DFT results

Task: estimate the GGA-PBEsol result for NpCuSbO (space group P4/nmm) ([110], [001] shear strain component = +5.4%).
Answer: mean distance to the nearest neighbour 2.417 Å, shortest distance from Cu to its first shell of neighbours 2.558 Å and longest distance from Cu to its first shell of neighbours 2.978 Å

Q: What does rVV10 give for Sn2SiSSe5 (space group P3m1)?
A: The bulk modulus is 36 GPa.

Task: estimate the GGA-PBEsol result for Ta2MoPd9 (space group P4/mmm) (under biaxial strain of +3.6% in the (001) plane, other dimensions fixed) (remark: doubtful).
Answer: largest spin moment on one atom 2.414 μB and energy relative to the unstrained cell 51.37 meV/atom

Q: What does PET-OMat-S (machine-learned potential) give for PdCu2Zn2 (space group R-3m)?
A: The lowest optical phonon at the zone centre (negative if imaginary) is 114.3 cm⁻¹.

Q: What does r²SCAN give for TlTaO4 (space group P2/c)?
A: The formation energy is -2.18 eV per atom.

Task: estimate the r²SCAN result for ZnAl2HfN4 (space group I-42m).
Answer: volume 11.9 Å³ per atom

Q: What does r2SCAN+rVV10 give for SnO (space group Pmn2_1) ([100], [001] shear strain component = +2.25%)?
A: The electron effective mass is 0.35 electron masses.

Q: What does PBEsol+DMFT give for Mo5Ge3 (space group I4/mcm) (-1.5% uniaxial strain along [001])?
A: The largest lasting moment of a d shell in the paramagnet is 0.119 μB, the largest instantaneous moment of a d shell is 1.766 μB and the mass enhancement of the quasiparticles is 1.125.

Task: estimate the HSE result for Au2GaSb2 (space group Cmc21).
Answer: formation energy -0.03 eV per atom

Q: What does HISS give for LiAgGa2Se4 (space group I-4) (remark: without LO-TO splitting)?
A: The highest zone-center phonon is 328 cm⁻¹.

Q: What does MACE-MPA-0 (machine-learned potential) give for ZrW2TaC4 (space group C2/m)?
A: The lowest optical phonon at the zone centre (negative if imaginary) is 58.61 cm⁻¹.

Task: estimate the HSE06+D3(BJ) result for C10H4Br2N4S4 (space group P21/c) (at 1 GPa).
Answer: theoretical smallest direct gap 1.929 eV